First-principles data

Within r2SCAN, Ni2P in Fm-3m is found to have a wavelength (dip in reflectance) of 570 nm and a reflectance (dip in reflectance) of 39 %.